First-principles data

At the PBEsol level, ScTaZn$_{4}$ [P6$_{3}$mc, hexagonal] shows an elastic constant C$_{33}$ of 216.1 GPa, an elastic constant C$_{44}$ of 64.76 GPa, a Voigt-Reuss-Hill Poisson ratio ν$_{VRH}$ of 0.273, an aggregate compressional wave velocity V$_{P}$ of 4.909 km/s, a polycrystalline transverse sound velocity of 2.742 km/s and a Θ$_{D}$ (elastic) of 367.1 K.

At the r²SCAN level, a sheet of WMo$_{2}$S$_{6}$ (biaxially strained in plane by +4.5%) shows an ionization potential (IP) of 5.79 eV.

At the PET-OMat-S (machine-learned potential) level, Ca$_{2}$RuBiO$_{6}$ [C2/m, monoclinic] shows a mean atomic volume of 13.8 Å³/atom.

According to SevenNet-0 (machine-learned potential), SiGe3N4O2 [P1] has a bulk modulus of 84 GPa.